Relaxed structures from a DFT study of Si on C's site near the interface of SiO2 on 4H-SiC(11-20)

They can include metastable forms and reference structures, such as a clean host or a free molecule. Learned potentials proposed many of the starting structures, and made any amorphous part.

A periodic cell (C79H4O57Si107, charge +4), relaxed in r2SCAN:
247
Lattice="10.6618 0 0 0 10.0772 0 0.455 0.5969 26.1351" pbc="T T T"
C 8.1 2.128 0.509
Si 2.811 0.193 0.6
C 2.824 2.102 0.574
C 4.542 7.094 0.636
Si 6.337 7.627 0.642
C 6.418 9.528 0.591
Si 8.124 0.234 0.697
Si 1.017 2.65 0.748
Si 6.324 2.737 0.744
Si 4.565 5.203 0.693
C 10.041 7.231 0.738
C 1.076 9.538 0.733
C 0.93 4.546 0.771
C 6.332 4.608 0.798
Si 9.912 5.357 0.768
Si 1.162 7.659 0.885
Si 5.448 0.169 2.146
Si 9.009 2.738 2.116
Si 0.114 0.182 2.239
C 5.46 2.053 2.248
Si 3.69 2.687 2.169
C 3.683 4.572 2.231
C 7.262 7.117 2.217
Si 3.719 7.726 2.232
Si 9.035 7.778 2.231
C 3.668 9.628 2.186
C 9.009 9.667 2.224
C 0.12 2.064 2.253
C 9.025 4.628 2.26
Si 1.901 5.172 2.277
Si 7.236 5.231 2.291
C 1.981 7.051 2.376
Si 2.805 0.182 3.745
C 2.795 2.073 3.737
C 8.132 2.098 3.715
C 6.349 9.626 3.717
Si 8.122 0.209 3.755
Si 1.01 2.692 3.784
Si 6.343 2.695 3.771
C 1.014 4.574 3.816
C 6.346 4.583 3.808
Si 4.569 5.213 3.774
Si 9.901 5.222 3.798
C 4.601 7.111 3.777
C 9.908 7.123 3.784
Si 1.03 7.728 3.83
Si 6.371 7.741 3.758
C 1.026 9.618 3.762
Si 0.13 0.181 5.309
Si 5.462 0.179 5.283
C 0.126 2.069 5.325
C 5.463 2.069 5.315
Si 3.682 2.696 5.287
Si 9.011 2.706 5.284
C 3.685 4.585 5.321
C 9.013 4.59 5.332
Si 1.909 5.213 5.336
Si 7.233 5.219 5.331
C 7.241 7.115 5.317
Si 3.693 7.734 5.314
Si 9.014 7.743 5.314
C 3.687 9.623 5.299
C 9.01 9.633 5.3
C 1.916 7.107 5.362
Si 2.797 0.178 6.841
Si 8.121 0.185 6.839
C 2.795 2.072 6.84
C 8.124 2.076 6.84
Si 6.346 2.699 6.85
Si 6.346 7.739 6.848
C 6.347 9.626 6.839
Si 1.017 2.699 6.855
C 1.017 4.585 6.877
C 6.347 4.587 6.871
Si 4.572 5.217 6.857
Si 9.902 5.22 6.858
C 4.571 7.112 6.87
C 9.902 7.116 6.863
Si 1.017 7.738 6.877
C 1.018 9.624 6.854
C 5.456 2.073 8.402
C 10.786 2.075 8.408
Si 3.681 2.698 8.373
Si 9.009 2.701 8.38
C 3.683 4.587 8.406
C 9.012 4.588 8.399
Si 1.909 5.217 8.402
Si 7.235 5.22 8.396
C 1.904 7.111 8.434
C 7.229 7.115 8.404
Si 3.68 7.737 8.404
Si 9.004 7.741 8.383
C 3.682 9.623 8.398
C 9.01 9.628 8.391
Si 5.456 10.258 8.378
Si 10.786 10.26 8.38
C 2.79 2.072 9.921
C 8.113 2.075 9.933
Si 1.015 2.701 9.934
Si 6.34 2.7 9.934
C 6.348 4.586 9.947
Si 4.576 5.22 9.934
Si 9.901 5.218 9.919
C 9.892 7.113 9.938
Si 1.002 7.743 9.947
Si 6.33 7.742 9.928
C 1.016 9.628 9.934
C 6.338 9.629 9.934
Si 2.796 10.254 9.928
Si 8.111 10.261 9.915
C 1.02 4.589 9.955
C 4.556 7.112 9.97
Si 3.681 2.697 11.433
Si 8.98 7.748 11.437
Si 10.768 10.264 11.431
C 5.45 2.08 11.505
C 10.759 2.08 11.499
Si 8.986 2.699 11.461
C 3.697 4.588 11.495
C 9.015 4.584 11.464
Si 1.934 5.216 11.463
Si 7.233 5.219 11.468
C 1.897 7.108 11.547
C 7.208 7.114 11.483
Si 3.676 7.735 11.514
C 3.688 9.614 11.498
C 9.003 9.631 11.467
Si 5.461 10.264 11.47
C 2.74 2.039 12.927
C 8.093 2.063 13.031
Si 1.007 2.672 13.022
Si 6.334 2.711 13.047
C 1.053 4.591 13.023
C 6.368 4.6 13.046
Si 4.593 5.213 13.03
Si 9.905 5.233 12.962
C 9.863 7.108 12.982
Si 0.91 7.782 12.993
Si 6.346 7.758 13.022
C 1.001 9.643 12.982
C 6.353 9.641 13.01
Si 2.783 10.24 13.004
Si 8.128 10.241 13.014
C 4.53 7.107 13.102
Si 3.596 2.592 14.419
Si 8.985 2.745 14.474
C 9.049 4.63 14.503
Si 2.005 4.916 14.534
Si 7.28 5.314 14.525
C 7.261 7.173 14.55
Si 9 7.716 14.522
C 9.069 9.562 14.536
Si 10.76 10.234 14.478
C 5.361 2.043 14.601
C 10.742 2.04 14.589
C 3.765 4.499 14.61
C 3.748 9.631 14.574
Si 5.543 10.233 14.58
Si 3.858 7.764 14.744
H 8.568 9.944 15.435
H 2.797 2.297 15.633
Si 1.576 7.846 15.614
O 1.041 9.527 15.738
O 1.036 5.24 15.753
O 9.797 6.982 15.823
O 6.295 9.506 15.842
O 5.469 2.666 15.918
O 6.44 4.99 15.883
Si 10.027 5.353 15.907
O 3.455 10.112 15.933
O 8.506 2.372 16.008
O 0.408 2.459 15.991
O 4.845 7.345 15.973
Si 5.016 4.258 16.071
Si 6.404 7.867 16.068
Si 2.228 0.508 16.896
Si 9.736 2.83 16.99
O 9.737 4.461 17.219
O 1.513 7.442 17.175
O 7.13 7.476 17.442
O 4.33 4.602 17.455
O 9.754 2.076 18.363
Si 1.671 7.704 18.808
O 3.228 8.112 18.935
Si 4.562 4.283 19.036
Si 7.185 8.11 18.961
O 8.571 8.943 19.023
O 5.805 8.952 19.035
O 0.564 8.828 19.191
O 3.913 2.856 19.316
O 6.141 4.25 19.328
O 3.769 10.453 19.527
Si 4.351 8.98 19.734
O 1.441 6.417 19.754
O 3.827 5.405 19.903
Si 9.358 2.097 19.951
Si 9.851 9.192 20.001
O 7.802 2.421 20.155
O 7.215 7.071 20.175
Si 3.3 1.709 20.254
O 1.7 1.896 20.261
O 9.783 0.648 20.466
Si 6.887 3.654 20.649
O 10.2 3.21 20.746
Si 2.49 5.683 20.777
Si 1.023 2.936 21.306
O 1.827 4.334 21.329
O 7.717 4.84 21.343
O 4.482 8.57 21.281
O 9.783 8.369 21.377
Si 7.173 6.33 21.619
O 5.787 3.194 21.713
O 3.723 1.701 21.802
O 2.977 6.583 22.031
O 5.651 6.378 22.182
Si 4.371 7.358 22.354
Si 5 2.165 22.66
O 8.138 6.982 22.741
O 1.035 2.289 22.795
Si 9.023 8.331 22.802
O 5.91 0.886 22.975
O 8.036 9.57 23.109
Si 7.215 0.644 23.892
O 8.079 2.02 23.917
O 4.372 7.947 23.858
O 4.532 2.883 24.021
O 10.043 3.778 24.032
O 10.162 8.27 23.963
Si 0.86 3.139 24.153
O 2.22 4.035 24.337
O 7.584 4.562 24.421
Si 8.643 3.309 24.714
Si 3.643 3.676 25.091
Si 3.954 8.374 25.346
Si 10.291 8.964 25.399
O 6.496 10.447 25.362
O 4.32 5.104 25.511
Si 7.766 5.802 25.479
O 7.453 7.43 25.455
O 3.864 10.013 25.471
O 9.172 10.127 25.522
O 0.757 2.457 25.629
O 0.967 9.974 25.558
H 6.007 2.871 25.726
O 9.375 5.659 25.667
O 2.463 7.771 25.698
H 1.911 5.536 26.032

A periodic cell (C79H4O57Si107, charge +4), relaxed in r2SCAN:
247
Lattice="10.6618 0 0 0 10.0772 0 0.455 0.5969 26.1351" pbc="T T T"
C 2.829 2.097 0.55
C 8.085 2.123 0.517
Si 2.815 0.186 0.592
C 6.405 9.527 0.618
Si 8.118 0.235 0.72
Si 1.016 2.636 0.724
Si 6.312 2.732 0.745
Si 4.555 5.205 0.705
C 4.542 7.09 0.67
C 10.041 7.224 0.748
Si 6.332 7.617 0.657
C 1.076 9.532 0.732
C 0.92 4.535 0.759
C 6.318 4.603 0.796
Si 9.902 5.348 0.761
Si 1.162 7.645 0.885
Si 9.004 2.723 2.112
Si 0.111 0.168 2.244
Si 5.442 0.157 2.17
C 5.45 2.041 2.249
C 0.116 2.051 2.236
Si 3.683 2.673 2.157
C 3.674 4.557 2.233
C 7.266 7.105 2.219
Si 3.718 7.716 2.245
Si 9.036 7.764 2.239
C 3.662 9.618 2.184
C 9.009 9.656 2.234
C 9.018 4.616 2.254
Si 1.893 5.157 2.266
Si 7.23 5.216 2.285
C 1.981 7.037 2.372
Si 2.803 0.165 3.748
C 2.789 2.054 3.727
C 8.127 2.079 3.71
C 6.349 9.605 3.719
Si 8.119 0.19 3.766
Si 1.006 2.672 3.77
Si 6.339 2.677 3.766
C 1.01 4.553 3.804
C 6.342 4.564 3.801
Si 4.564 5.193 3.77
Si 9.897 5.202 3.791
C 4.603 7.091 3.776
C 9.911 7.103 3.778
Si 1.031 7.707 3.828
Si 6.372 7.719 3.764
C 1.026 9.599 3.756
Si 0.128 0.157 5.313
Si 5.459 0.153 5.291
C 0.124 2.042 5.309
C 5.46 2.042 5.307
Si 3.68 2.671 5.277
Si 9.01 2.682 5.275
C 3.686 4.557 5.311
C 9.014 4.563 5.321
Si 1.909 5.188 5.324
Si 7.234 5.194 5.322
C 1.92 7.081 5.345
C 7.247 7.088 5.307
Si 3.697 7.707 5.312
Si 9.017 7.715 5.315
C 3.686 9.596 5.291
C 9.011 9.606 5.293
C 2.796 2.038 6.825
C 8.126 2.042 6.828
Si 1.018 2.668 6.839
Si 6.347 2.668 6.84
Si 4.576 5.185 6.845
Si 9.907 5.189 6.847
C 9.908 7.084 6.845
Si 6.353 7.704 6.844
C 1.019 9.591 6.843
C 6.349 9.592 6.828
Si 2.797 10.222 6.841
Si 8.123 10.23 6.843
C 1.022 4.552 6.858
C 6.353 4.553 6.857
C 4.579 7.078 6.85
Si 1.023 7.704 6.863
C 5.461 2.032 8.385
C 10.79 2.036 8.381
Si 3.685 2.658 8.361
Si 9.015 2.667 8.369
C 3.691 4.545 8.384
C 9.021 4.551 8.381
Si 1.918 5.182 8.383
Si 7.244 5.182 8.384
C 1.912 7.074 8.393
C 7.238 7.076 8.382
Si 3.687 7.695 8.387
Si 9.013 7.703 8.375
C 3.682 9.582 8.383
C 9.011 9.591 8.377
Si 5.456 10.218 8.379
Si 10.788 10.223 8.385
C 2.796 2.021 9.9
C 8.12 2.035 9.916
Si 1.022 2.658 9.908
Si 6.348 2.656 9.923
C 1.033 4.546 9.925
C 6.362 4.54 9.927
Si 4.588 5.171 9.914
Si 9.916 5.181 9.902
C 4.568 7.062 9.93
C 9.906 7.075 9.909
Si 1.019 7.699 9.912
Si 6.34 7.694 9.911
C 1.012 9.586 9.931
C 6.338 9.583 9.919
Si 2.793 10.204 9.927
Si 8.113 10.221 9.912
Si 3.687 2.631 11.424
Si 9.003 2.661 11.447
C 9.039 4.543 11.442
Si 1.947 5.179 11.432
Si 7.258 5.171 11.449
C 7.235 7.064 11.44
Si 8.989 7.709 11.413
C 5.46 2.025 11.481
C 10.77 2.039 11.451
C 3.708 4.523 11.461
C 1.906 7.069 11.462
Si 3.69 7.672 11.474
C 3.68 9.552 11.484
C 8.994 9.596 11.451
Si 5.449 10.209 11.463
Si 10.767 10.231 11.454
C 2.753 1.96 12.911
Si 9.932 5.211 12.937
C 9.855 7.086 12.945
Si 0.91 7.745 12.9
C 8.108 2.032 13.017
Si 1.026 2.638 12.958
Si 6.349 2.637 13.034
C 1.079 4.537 12.993
C 6.408 4.528 13.023
Si 4.641 5.109 12.983
C 4.619 6.993 12.994
Si 6.376 7.699 12.974
C 0.969 9.617 13.032
C 6.324 9.582 12.996
Si 2.76 10.153 13.009
Si 8.101 10.211 12.996
Si 3.613 2.455 14.434
Si 2.136 4.939 14.427
C 10.751 2.111 14.493
Si 9.008 2.754 14.456
C 9.073 4.638 14.484
Si 7.3 5.285 14.501
C 7.265 7.141 14.526
Si 8.996 7.73 14.489
C 9.022 9.572 14.496
Si 10.701 10.306 14.546
C 5.396 1.936 14.573
C 3.827 4.344 14.57
Si 3.955 7.55 14.608
C 3.687 9.43 14.576
Si 5.49 10.129 14.59
Si 1.704 7.181 14.96
H 8.499 9.922 15.396
O 1.114 5.607 15.631
H 2.912 2.029 15.651
O 0.506 2.722 15.788
O 9.72 7.02 15.836
O 5.54 2.577 15.878
O 6.482 4.918 15.861
Si 10.011 5.424 15.877
O 4.866 7.204 15.915
O 6.245 9.429 15.861
O 3.183 9.706 15.931
O 8.632 2.397 16.026
Si 5.061 4.161 16.03
Si 6.4 7.797 16.068
O 0.6 9.972 16.054
Si 1.792 8.946 16.367
Si 9.918 2.886 16.921
O 9.904 4.523 17.198
O 4.344 4.56 17.388
O 7.105 7.473 17.477
O 1.589 8.029 17.642
O 10.003 2.132 18.304
Si 4.502 4.354 18.993
Si 7.261 8.135 18.98
O 8.69 8.915 19.001
O 5.909 9.018 19.139
O 4.004 2.879 19.31
Si 1.723 8.012 19.269
O 6.052 4.503 19.383
O 3.317 8.136 19.437
O 0.686 9.176 19.674
O 3.888 10.512 19.72
Si 9.385 2.243 19.817
O 7.845 2.682 19.77
O 3.613 5.418 19.775
O 1.331 6.633 20.01
Si 4.52 9.074 19.964
Si 9.799 9.354 20.122
O 1.734 2.008 20.242
O 7.294 7.119 20.22
Si 3.334 1.805 20.284
O 9.533 0.808 20.498
Si 6.917 3.753 20.533
O 10.212 3.306 20.694
Si 2.447 5.768 20.836
Si 1.017 3.015 21.292
O 7.789 4.849 21.318
O 1.785 4.43 21.422
O 9.635 8.509 21.465
O 4.77 8.664 21.502
O 5.955 3.098 21.631
Si 7.233 6.322 21.627
O 3.691 1.924 21.851
O 3.093 6.633 22.046
O 5.707 6.304 22.184
Si 4.497 7.355 22.415
Si 5.04 2.264 22.645
O 0.988 2.308 22.76
O 8.151 6.939 22.811
Si 8.941 8.341 22.888
O 5.822 0.923 23.048
O 7.899 9.515 23.239
Si 7.132 0.661 23.936
O 8.052 2 23.939
O 4.475 7.86 23.95
O 4.633 3.059 23.987
O 10.025 3.773 24.048
O 10.129 8.277 23.997
Si 0.845 3.131 24.134
O 2.215 4.015 24.325
O 7.567 4.548 24.428
Si 8.625 3.296 24.715
Si 3.65 3.708 25.07
Si 3.967 8.351 25.376
Si 10.28 8.964 25.424
O 6.455 10.49 25.429
O 4.274 5.144 25.534
Si 7.752 5.799 25.47
O 7.439 7.428 25.467
O 3.858 9.991 25.47
O 0.753 2.44 25.611
O 0.967 9.965 25.567
O 9.17 10.133 25.554
H 5.992 2.871 25.729
O 9.36 5.666 25.664
O 2.465 7.76 25.701
H 1.899 5.53 26.021

A periodic cell (C79H4O57Si107), relaxed in r2SCAN:
247
Lattice="10.6618 0 0 0 10.0772 0 0.455 0.5969 26.1351" pbc="T T T"
C 8.107 2.118 0.52
Si 2.81 0.156 0.612
C 2.832 2.08 0.583
C 6.421 9.521 0.607
Si 8.12 0.217 0.706
Si 4.571 5.197 0.722
C 4.552 7.084 0.659
C 10.052 7.228 0.739
Si 6.344 7.626 0.658
Si 1.025 2.638 0.761
Si 6.335 2.728 0.768
C 0.935 4.535 0.772
C 6.337 4.6 0.811
Si 9.922 5.358 0.778
C 1.09 9.519 0.752
Si 1.18 7.675 0.88
Si 9.021 2.737 2.13
Si 0.125 0.18 2.216
Si 5.446 0.157 2.154
Si 3.697 2.675 2.184
C 3.683 4.56 2.244
C 7.266 7.115 2.223
Si 3.716 7.72 2.249
Si 9.044 7.779 2.229
C 3.673 9.623 2.193
C 9.012 9.667 2.225
C 5.461 2.046 2.258
C 0.12 2.064 2.257
C 9.025 4.629 2.264
Si 1.909 5.17 2.285
Si 7.245 5.231 2.305
C 1.979 7.041 2.371
Si 2.795 0.177 3.743
C 2.789 2.07 3.74
C 8.128 2.099 3.716
C 6.351 9.626 3.722
Si 8.121 0.206 3.752
Si 1.007 2.692 3.789
Si 6.345 2.693 3.781
C 1.01 4.574 3.818
C 6.342 4.583 3.814
Si 4.57 5.21 3.787
Si 9.902 5.224 3.803
C 4.602 7.11 3.784
C 9.906 7.126 3.784
Si 1.028 7.73 3.822
Si 6.371 7.742 3.765
C 1.022 9.62 3.76
Si 0.123 0.182 5.299
Si 5.455 0.18 5.281
C 0.118 2.074 5.32
C 5.453 2.073 5.315
Si 3.675 2.697 5.293
Si 9.006 2.707 5.286
C 3.676 4.588 5.327
C 9.006 4.595 5.33
Si 1.901 5.218 5.341
Si 7.228 5.222 5.338
C 7.237 7.119 5.318
Si 3.686 7.738 5.32
Si 9.01 7.748 5.314
C 3.679 9.626 5.293
C 9.003 9.639 5.297
C 1.908 7.113 5.356
Si 2.786 0.183 6.834
Si 8.113 0.19 6.836
C 2.782 2.08 6.837
C 8.111 2.083 6.833
C 1.007 9.633 6.842
C 6.337 9.632 6.833
Si 1.003 2.706 6.855
Si 6.334 2.703 6.854
C 1.006 4.595 6.877
C 6.334 4.592 6.872
Si 4.559 5.223 6.87
Si 9.89 5.227 6.861
C 4.562 7.118 6.87
C 9.892 7.124 6.856
Si 1.008 7.745 6.875
Si 6.338 7.744 6.852
Si 10.777 0.193 8.374
C 5.44 2.082 8.394
C 10.772 2.089 8.395
Si 3.664 2.707 8.379
Si 8.993 2.71 8.379
C 3.665 4.597 8.413
C 8.994 4.597 8.392
Si 1.89 5.231 8.416
Si 7.216 5.227 8.407
C 1.889 7.125 8.422
C 7.215 7.123 8.399
Si 3.665 7.744 8.412
Si 8.995 7.75 8.384
C 3.67 9.632 8.379
C 8.997 9.64 8.38
Si 5.444 10.265 8.377
C 2.772 2.086 9.914
C 8.093 2.084 9.918
Si 0.995 2.728 9.933
Si 6.32 2.708 9.938
C 6.32 4.595 9.947
Si 9.878 5.231 9.923
C 9.877 7.127 9.921
Si 6.309 7.748 9.933
C 1 9.647 9.909
C 6.327 9.637 9.919
Si 2.784 10.262 9.916
Si 8.099 10.269 9.917
C 1.002 4.615 9.96
Si 4.547 5.229 9.963
C 4.537 7.119 9.969
Si 0.995 7.757 9.951
Si 3.656 2.713 11.444
C 8.972 4.595 11.444
Si 8.951 7.754 11.431
Si 10.758 10.314 11.418
C 5.432 2.091 11.493
C 10.742 2.122 11.467
Si 8.97 2.713 11.452
C 3.661 4.604 11.518
Si 7.192 5.232 11.485
Si 1.893 5.252 11.518
C 1.88 7.146 11.536
C 7.181 7.125 11.467
Si 3.666 7.738 11.538
C 3.689 9.62 11.451
C 8.99 9.645 11.452
Si 5.457 10.268 11.47
C 2.714 2.037 12.912
Si 9.882 5.242 12.943
C 9.833 7.118 12.92
Si 0.854 7.862 12.94
C 0.987 9.706 12.908
C 8.077 2.055 13.003
Si 0.985 2.747 13.008
Si 6.328 2.723 13.041
Si 6.34 7.753 13.03
C 6.345 9.639 13.007
Si 2.78 10.228 12.953
Si 8.14 10.229 13.036
C 1.017 4.638 13.052
C 6.318 4.614 13.062
Si 4.507 5.195 13.12
C 4.53 7.104 13.13
Si 3.615 2.551 14.384
Si 8.964 2.757 14.437
C 10.706 2.102 14.511
C 8.98 4.614 14.457
Si 7.253 5.332 14.545
C 7.302 7.197 14.543
O 1.114 7.74 14.545
Si 9.079 7.687 14.535
C 3.713 9.673 14.512
Si 10.843 10.299 14.488
C 5.389 2.038 14.56
C 9.148 9.554 14.553
Si 5.495 10.251 14.569
C 3.668 4.364 14.687
Si 1.768 4.964 14.816
Si 3.924 7.83 14.797
H 8.638 9.937 15.444
H 2.922 1.93 15.622
Si 2.048 7.017 15.68
Si 10.128 5.246 15.795
O 9.731 6.846 15.832
O 6.352 9.584 15.805
O 1.188 10.074 15.767
O 0.415 2.528 15.898
O 5.516 2.632 15.894
O 6.372 5.008 15.883
O 8.522 2.367 15.988
O 4.972 7.434 15.997
Si 2.783 10.239 16.014
Si 4.977 4.197 16.053
Si 6.5 7.954 16.051
Si 9.79 2.816 16.925
O 9.821 4.434 17.186
O 1.613 7.223 17.239
O 3.393 10.162 17.403
O 4.336 4.479 17.495
O 7.185 7.602 17.465
O 9.798 2.061 18.312
Si 1.767 7.627 18.816
Si 4.6 4.083 19.041
Si 7.193 8.203 18.982
O 3.341 7.913 19.091
O 8.602 8.995 19.09
O 5.827 9.078 19.094
O 0.632 8.744 19.185
O 4.221 2.541 19.272
O 6.167 4.254 19.372
O 1.471 6.373 19.815
Si 4.38 8.92 19.818
Si 9.425 2.08 19.887
O 3.714 5.022 19.987
Si 9.948 9.187 19.983
O 3.536 10.238 20.046
O 7.862 2.392 20.118
O 1.798 2.137 20.221
O 7.19 7.119 20.176
Si 3.343 1.692 20.314
O 9.935 0.66 20.423
Si 6.986 3.647 20.637
O 10.202 3.208 20.728
Si 2.479 5.617 20.839
Si 1.011 2.992 21.341
O 7.844 4.861 21.257
O 4.737 8.419 21.32
O 9.843 8.412 21.392
O 1.657 4.445 21.563
Si 7.235 6.317 21.587
O 5.975 3.205 21.793
O 3.733 1.966 21.859
O 3.092 6.526 22.031
O 5.748 6.232 22.247
Si 4.493 7.256 22.392
Si 5.068 2.242 22.695
O 8.187 6.992 22.707
O 1.006 2.244 22.793
Si 9.047 8.354 22.793
O 5.893 0.895 22.991
O 8.03 9.575 23.099
Si 7.205 0.638 23.905
O 8.076 2.014 23.929
O 4.439 7.868 23.894
O 10.055 3.754 24.049
O 10.162 8.278 23.97
O 4.634 2.946 24.074
Si 0.87 3.099 24.16
O 2.248 3.972 24.335
O 7.603 4.556 24.43
Si 8.651 3.294 24.739
Si 3.663 3.664 25.126
Si 3.975 8.342 25.36
Si 10.311 8.981 25.405
O 6.486 10.444 25.366
O 4.303 5.109 25.544
Si 7.772 5.792 25.498
O 7.451 7.417 25.463
O 0.977 9.955 25.526
O 3.878 9.983 25.473
O 9.156 10.115 25.523
O 0.762 2.44 25.642
H 6.025 2.868 25.747
O 9.382 5.652 25.676
O 2.483 7.742 25.699
H 1.918 5.529 26.037

A periodic cell (C79H4O57Si107, charge -1, net moment 1 μB), relaxed in r2SCAN:
247
Lattice="10.6618 0 0 0 10.0772 0 0.455 0.5969 26.1351" pbc="T T T"
C 8.115 2.125 0.521
Si 2.813 0.163 0.614
C 2.831 2.088 0.582
C 6.429 9.527 0.599
Si 8.127 0.221 0.705
Si 1.024 2.641 0.742
Si 4.578 5.199 0.723
C 4.555 7.087 0.664
C 10.055 7.235 0.738
Si 6.346 7.633 0.657
Si 6.34 2.733 0.765
C 0.936 4.541 0.773
C 6.343 4.605 0.815
Si 9.925 5.366 0.783
C 1.093 9.526 0.755
Si 1.181 7.682 0.886
Si 9.024 2.742 2.132
Si 0.128 0.184 2.22
Si 5.451 0.162 2.152
C 0.123 2.068 2.246
Si 3.698 2.68 2.182
C 3.685 4.564 2.243
C 7.269 7.12 2.224
Si 9.047 7.784 2.231
C 3.677 9.628 2.196
C 9.015 9.671 2.229
C 5.464 2.051 2.256
C 9.029 4.634 2.269
Si 1.911 5.174 2.286
Si 7.25 5.236 2.308
Si 3.72 7.724 2.252
C 1.981 7.045 2.376
Si 2.8 0.18 3.749
C 2.792 2.073 3.74
C 8.132 2.103 3.719
C 6.354 9.63 3.724
Si 8.126 0.209 3.758
Si 1.01 2.693 3.787
Si 6.348 2.695 3.783
C 1.014 4.576 3.818
C 6.346 4.587 3.815
Si 4.573 5.213 3.788
Si 9.906 5.227 3.809
C 4.606 7.114 3.785
C 9.91 7.13 3.788
Si 1.032 7.733 3.828
Si 6.375 7.746 3.769
C 1.025 9.624 3.766
Si 0.128 0.183 5.311
Si 5.458 0.182 5.289
C 0.122 2.075 5.321
C 5.457 2.076 5.317
Si 3.677 2.698 5.297
Si 9.01 2.709 5.293
C 3.68 4.59 5.326
C 9.011 4.597 5.335
Si 1.904 5.218 5.345
Si 7.233 5.224 5.343
C 7.243 7.121 5.321
Si 3.691 7.739 5.324
Si 9.015 7.75 5.324
C 3.682 9.628 5.3
C 9.006 9.641 5.305
C 1.912 7.115 5.36
Si 2.789 0.184 6.849
Si 8.117 0.189 6.85
C 2.785 2.08 6.84
C 8.115 2.084 6.837
C 6.34 9.633 6.841
Si 1.006 2.704 6.865
Si 6.337 2.704 6.861
C 1.011 4.593 6.878
C 6.34 4.593 6.874
Si 4.565 5.223 6.871
Si 9.897 5.228 6.871
C 4.569 7.119 6.866
C 9.899 7.125 6.866
Si 1.016 7.744 6.887
Si 6.345 7.745 6.86
C 1.009 9.633 6.855
C 5.443 2.082 8.398
C 10.773 2.085 8.404
Si 3.665 2.705 8.389
Si 8.996 2.708 8.389
C 3.673 4.595 8.407
C 9.003 4.598 8.4
Si 1.897 5.229 8.419
Si 7.226 5.227 8.412
C 1.897 7.124 8.426
C 7.227 7.124 8.402
Si 3.674 7.743 8.412
Si 9.005 7.748 8.405
C 3.67 9.632 8.394
C 8.999 9.638 8.394
Si 5.446 10.264 8.393
Si 10.778 10.266 8.399
C 2.768 2.081 9.917
C 8.097 2.084 9.922
Si 6.321 2.707 9.949
C 6.336 4.596 9.947
Si 9.893 5.231 9.938
C 9.892 7.126 9.94
Si 6.332 7.747 9.945
C 0.997 9.641 9.937
C 6.326 9.638 9.936
Si 2.777 10.26 9.942
Si 8.103 10.266 9.94
Si 0.993 2.715 9.955
C 1.008 4.603 9.954
Si 4.56 5.227 9.956
C 4.557 7.12 9.952
Si 1.007 7.75 9.978
C 5.416 2.088 11.49
C 10.745 2.103 11.498
Si 3.641 2.705 11.458
Si 8.976 2.711 11.461
C 3.67 4.592 11.491
C 9.003 4.599 11.464
Si 1.905 5.248 11.498
Si 7.223 5.234 11.485
C 1.889 7.133 11.521
C 7.227 7.129 11.475
Si 3.664 7.733 11.51
Si 9.007 7.754 11.481
C 3.665 9.622 11.484
C 8.985 9.642 11.479
Si 5.432 10.268 11.488
Si 10.764 10.279 11.475
C 2.704 2.047 12.932
C 8.046 2.06 12.975
Si 6.302 2.714 13.042
Si 0.981 2.754 13.05
C 1.053 4.637 13.041
C 6.338 4.606 13.034
Si 9.914 5.258 12.985
C 4.573 7.086 13.032
C 9.892 7.131 13.001
Si 6.339 7.763 13.014
C 6.3 9.648 13.03
C 0.977 9.669 12.993
Si 2.753 10.24 13.018
Si 8.093 10.237 13.044
Si 4.554 5.192 13.058
Si 1.008 7.783 13.139
Si 3.567 2.572 14.447
Si 8.895 2.779 14.414
C 10.622 2.134 14.529
C 8.965 4.638 14.472
Si 7.241 5.34 14.517
C 7.258 7.201 14.542
Si 10.741 10.345 14.481
C 5.356 2.047 14.566
C 3.721 4.44 14.616
Si 1.97 5.161 14.646
Si 3.8 7.745 14.618
Si 9.029 7.702 14.556
C 3.659 9.643 14.576
C 9.069 9.566 14.557
Si 5.413 10.249 14.611
H 8.557 9.949 15.448
Si 1.757 7.246 15.51
H 2.865 2.095 15.658
O 0.848 4.802 15.797
O 6.232 9.539 15.85
O 0.996 10.152 15.801
O 8.329 2.338 15.905
O 5.468 2.667 15.892
O 6.394 5.014 15.871
Si 9.945 5.25 15.935
O 9.71 6.878 15.861
O 4.829 7.355 15.868
O 10.857 2.444 15.965
Si 4.974 4.249 16.03
Si 6.355 7.897 16.033
Si 2.424 9.425 15.989
Si 9.543 2.773 16.922
O 9.46 4.39 17.228
O 1.582 6.999 17.171
O 4.368 4.522 17.483
O 7.035 7.56 17.459
O 2.693 9.243 17.528
O 9.526 1.994 18.293
Si 1.996 7.868 18.549
Si 4.618 4.122 19.028
Si 7.235 8.189 18.957
O 8.696 8.882 18.995
O 0.729 8.848 19.12
O 4.247 2.569 19.245
O 3.582 7.788 19.194
O 5.954 9.166 19.177
O 6.192 4.25 19.381
O 1.571 6.588 19.659
O 3.596 10.258 19.837
Si 9.354 2.041 19.9
Si 4.487 8.932 19.858
Si 10.033 9.159 19.908
O 3.743 5.037 19.986
O 1.839 2.172 20.19
O 7.209 7.104 20.155
Si 3.371 1.683 20.26
O 7.816 2.357 20.279
O 9.896 0.626 20.399
O 10.203 3.202 20.619
Si 6.955 3.659 20.686
Si 2.479 5.778 20.688
Si 1.026 3.103 21.233
O 7.826 4.863 21.307
O 9.89 8.405 21.346
O 1.605 4.589 21.39
O 4.781 8.578 21.419
Si 7.243 6.342 21.582
O 3.764 1.834 21.823
O 5.894 3.272 21.825
O 3.106 6.606 21.961
O 5.753 6.301 22.232
Si 4.491 7.318 22.374
Si 5.054 2.217 22.683
O 1.036 2.389 22.714
O 8.209 7.023 22.69
Si 9.096 8.372 22.742
O 5.947 0.916 22.979
O 8.088 9.599 23.081
Si 7.25 0.646 23.892
O 8.117 2.025 23.934
O 4.431 7.858 23.911
O 10.059 3.801 24.048
O 10.189 8.294 23.951
O 4.576 2.88 24.072
Si 0.886 3.168 24.115
O 2.259 4.041 24.331
O 7.604 4.564 24.437
Si 8.668 3.313 24.738
Si 3.661 3.67 25.117
Si 3.976 8.344 25.365
Si 10.321 8.984 25.392
O 6.511 10.45 25.352
O 4.334 5.099 25.539
Si 7.772 5.802 25.5
O 7.451 7.424 25.463
O 0.984 9.963 25.529
O 3.886 9.987 25.482
O 9.166 10.117 25.525
O 0.787 2.467 25.591
H 6.031 2.876 25.741
O 9.381 5.664 25.685
O 2.483 7.748 25.709
H 1.917 5.539 26.039
